DFT results

PBEsol run on trigonal MnFePd (space group P3m1, No. 156) (remark: not the ground state) finished: D_calc = 9.041 g cm⁻³, mean nearest-neighbor separation = 2.573 Å, cell length a = 2.707 Å, length of lattice vector c = 6.287 Å, average Pd-site bond length (12 nearest neighbors) = 2.678 Å
r2SCAN run on tetragonal TaPdGe (space group P4/nmm, No. 129) finished: D_calc = 11.82 g cm⁻³, mean nearest-neighbor separation = 2.618 Å, cell length a = 3.874 Å, length of lattice vector c = 6.742 Å, average Ta-site bond length (12 nearest neighbors) = 2.814 Å
PBEsol run on orthorhombic Hf2ZrGeO8 (space group Pmm2, No. 25) finished: D_calc = 8.319 g cm⁻³, mean nearest-neighbor separation = 1.951 Å, cell length a = 3.494 Å, lattice constant b = 7.044 Å, length of lattice vector c = 5.263 Å, average Ge-site bond length (4 nearest neighbors) = 1.889 Å
PBE run on trigonal Ga2AlAs3 (space group P3m1, No. 156) finished: D_calc = 4.569 g cm⁻³, mean nearest-neighbor separation = 2.485 Å, cell length a = 4.063 Å, length of lattice vector c = 9.947 Å, average As-site bond length (4 nearest neighbors) = 2.487 Å
r2SCAN run on monoclinic Sr2Pd2Zn (space group C2/c, No. 15) finished: D_calc = 6.274 g cm⁻³, mean nearest-neighbor separation = 2.828 Å, cell length a = 10.16 Å, lattice constant b = 5.935 Å, length of lattice vector c = 8.162 Å, β (conventional cell) = 102.8 deg
PBE run on tetragonal SiMoTa2O8 (space group P-4m2, No. 115) finished: D_calc = 8.102 g cm⁻³, mean nearest-neighbor separation = 1.979 Å, cell length a = 3.479 Å, length of lattice vector c = 10.39 Å, average Mo-site bond length (4 nearest neighbors) = 2.027 Å
r2SCAN run on monoclinic Au3Sn3Si (space group Cm, No. 8) finished: D_calc = 10.21 g cm⁻³, mean nearest-neighbor separation = 2.672 Å, cell length a = 13.45 Å, lattice constant b = 4.114 Å, length of lattice vector c = 5.751 Å, d_avg (Au site to first-shell neighbours) = 3.067 Å
PBEsol run on cubic MnS2 (space group Pa-3, No. 205), opposite spins on successive (001) layers finished: D_calc = 4.893 g cm⁻³, mean nearest-neighbor separation = 2.265 Å [lab value: MnS2 (hauerite (pyrite type), Pa-3): density = 3.49 g/cm³ (natural mineral, specific gravity)]
PBEsol run on rhombohedral Cd2SiGeO6 (space group R-3, No. 148) finished: D_calc = 7.136 g cm⁻³, mean nearest-neighbor separation = 1.906 Å, cell length a = 5.175 Å, length of lattice vector c = 12.69 Å, average Si-site bond length (6 nearest neighbors) = 1.826 Å
PBE run on orthorhombic NaBTe2 (space group Amm2, No. 38) finished: D_calc = 3.735 g cm⁻³, mean nearest-neighbor separation = 2.423 Å, cell length a = 3.678 Å, lattice constant b = 5.078 Å, length of lattice vector c = 13.76 Å, d_avg (Te site to first-shell neighbours) = 2.202 Å
PBEsol run on MnCo (space group Pm-3m) finished: D_calc = 8.463 g cm⁻³, mean nearest-neighbor separation = 2.439 Å, cell length a = 2.817 Å, average Mn-site bond length (8 nearest neighbors) = 2.439 Å
PBE run on tetragonal AgAu2Sb2 (space group I4/mmm, No. 139) finished: D_calc = 10.56 g cm⁻³, mean nearest-neighbor separation = 2.931 Å, cell length a = 3.923 Å, length of lattice vector c = 15.23 Å, average Ag-site bond length (16 nearest neighbors) = 3.653 Å
PBEsol run on Ag4HfSe2S2 (space group P-421m) finished: D_calc = 6.577 g cm⁻³, mean nearest-neighbor separation = 2.502 Å, cell length a = 6.056 Å, length of lattice vector c = 11.46 Å, average Hf-site bond length (4 nearest neighbors) = 2.478 Å
LDA run on tetragonal TiInN2 (space group P4/mmm, No. 123) finished: D_calc = 7.293 g cm⁻³, mean nearest-neighbor separation = 2.188 Å, cell length a = 3.094 Å, length of lattice vector c = 4.535 Å, average In-site bond length (6 nearest neighbors) = 2.214 Å
PBEsol run on cubic KLaPbNbO6 (space group F-43m, No. 216), at p = 2.5 GPa (remark: doubtful) finished: D_calc = 6.590 g cm⁻³
PBEsol run on Ta (space group Fm-3m) finished: D_calc = 16.48 g cm⁻³, mean nearest-neighbor separation = 2.954 Å, cell length a = 4.178 Å, average Ta-site bond length (12 nearest neighbors) = 2.954 Å [lab value: Ta (bcc, Im-3m): density = 16.67 g/cm³ (298 K)]
r2SCAN run on Mg2GeO4 (space group Fd-3m) finished: D_calc = 4.395 g cm⁻³, mean nearest-neighbor separation = 1.864 Å, cell length a = 8.242 Å, average Mg-site bond length (6 nearest neighbors) = 2.060 Å [lab value: density = 4.389 g/cm³ (spinel, single crystal, 298 K), a = 8.225 Å (spinel)]
r2SCAN run on trigonal LaLuO3 (space group P3m1, No. 156) finished: D_calc = 8.229 g cm⁻³, mean nearest-neighbor separation = 2.289 Å, cell length a = 3.766 Å, length of lattice vector c = 5.945 Å, average Lu-site bond length (4 nearest neighbors) = 2.197 Å
PBEsol run on Al3InN4 (space group I4/mmm) finished: D_calc = 5.484 g cm⁻³, mean nearest-neighbor separation = 2.046 Å, cell length a = 4.265 Å, length of lattice vector c = 8.383 Å, average Al-site bond length (6 nearest neighbors) = 2.106 Å
PBEsol run on monoclinic Ga5ScN6 (space group Cm, No. 8) finished: D_calc = 5.593 g cm⁻³, mean nearest-neighbor separation = 1.951 Å, cell length a = 16.87 Å, lattice constant b = 3.231 Å, length of lattice vector c = 5.202 Å, β (conventional cell) = 90.18 deg
rev-vdW-DF2 run on hexagonal Mn2SbP2 (space group P63/mmc, No. 194) finished: D_calc = 6.261 g cm⁻³, mean nearest-neighbor separation = 2.371 Å, cell length a = 3.191 Å, length of lattice vector c = 17.66 Å, average Mn-site bond length (3 nearest neighbors) = 2.284 Å
rev-vdW-DF2 run on rhombohedral SnCd4STe4 (space group R3m, No. 160) finished: D_calc = 6.773 g cm⁻³, mean nearest-neighbor separation = 2.974 Å, cell length a = 4.263 Å, length of lattice vector c = 51.92 Å, average Cd-site bond length (6 nearest neighbors) = 3.008 Å
rev-vdW-DF2 run on rhombohedral GeAs2S2Te2 (space group R3m, No. 160) finished: D_calc = 5.401 g cm⁻³, mean nearest-neighbor separation = 2.701 Å, cell length a = 3.892 Å, length of lattice vector c = 38.09 Å, d_avg (As site to first-shell neighbours) = 2.732 Å
PBEsol run on CdSnMg2O4 (space group Imm2) finished: D_calc = 4.458 g cm⁻³, mean nearest-neighbor separation = 2.042 Å, cell length a = 5.587 Å, lattice constant b = 5.667 Å, length of lattice vector c = 8.088 Å, average Mg-site bond length (4 nearest neighbors) = 2.004 Å